NiAuSn<sub>6</sub>Bi<sub>2</sub> (C2, monoclinic) by PBEsol => electronic density of states near the Fermi level (within about 0.2 eV) 0.468 states/eV per atom
TaRu<sub>2</sub>Al (P4/mmm, tetragonal), shear strain of +1.5% between the [100] and [001] directions by PBEsol => electronic density of states near the Fermi level (within about 0.2 eV) 0.228 states/eV per atom, ⟨v<sub>F</sub>⟩ 4.902 10⁵ m/s, total energy per atom referenced to zero strain 1.201 meV/atom, shear stress σ<sub>s</sub> 1.769 GPa
MnTe (Fm-3m, cubic) by r²SCAN (remark: not the ground state) => electronic density of states near the Fermi level (within about 0.2 eV) 0.194 states/eV per atom, ⟨v<sub>F</sub>⟩ 4.673 10⁵ m/s, spin polarisation of the electronic states near the Fermi level 53.95 %, largest single-site spin moment (m<sub>max</sub>) 4.484 Bohr magnetons [observed: MnTe (NiAs type, P63/mmc): ordered moment 5 μB (for Mn)]
LiNbO3-type MnSnO<sub>3</sub>, under biaxial strain of +2% in the (0001) plane, other dimensions fixed by PBEsol (remark: doubtful) => electronic density of states near the Fermi level (within about 0.2 eV) 0.094 states/eV per atom, total energy per atom referenced to zero strain 12.24 meV/atom
NaHgH<sub>3</sub> (Pm-3m, cubic) by r²SCAN => electronic density of states near the Fermi level (within about 0.2 eV) 0.107 states/eV per atom
BePbSTe (R3m, rhombohedral) by rev-vdW-DF2 (remark: doubtful) => electronic density of states near the Fermi level (within about 0.2 eV) 0.260 states/eV per atom
rutile IrO<sub>2</sub> by WC => electronic density of states near the Fermi level (within about 0.2 eV) 0.479 states/eV per atom
MnAu<sub>3</sub>B<sub>2</sub>C<sub>2</sub> (P-6m2, hexagonal), in the unit cell of MnRh<sub>3</sub>B<sub>2</sub>C<sub>2</sub> by LDA => electronic density of states near the Fermi level (within about 0.2 eV) 0.420 states/eV per atom, spin polarisation of the electronic states near the Fermi level -8.76 %, largest single-site spin moment (m<sub>max</sub>) 0.875 Bohr magnetons
ordered W<sub>0.25</sub>Mo<sub>0.75</sub> (P4/mmm, tetragonal) by PBEsol => electronic density of states near the Fermi level (within about 0.2 eV) 0.581 states/eV per atom, Hill shear modulus 134.9 GPa, Hill-averaged Young's modulus 350.7 GPa, C<sub>11</sub> 464.8 GPa, C<sub>12</sub> 227.5 GPa, C<sub>13</sub> 182.0 GPa
SnReS2Se2 (P3m1) by optB88-vdW => electronic density of states near the Fermi level (within about 0.2 eV) 0.508 states/eV per atom
CuZn (Pm-3m, cubic), in the unit cell of AuZn by rVV10 => electronic density of states near the Fermi level (within about 0.2 eV) 0.296 states/eV per atom, ⟨v<sub>F</sub>⟩ 12.44 10⁵ m/s
NbWO<sub>4</sub> (Cmmm, orthorhombic) by PBE => electronic density of states near the Fermi level (within about 0.2 eV) 0.482 states/eV per atom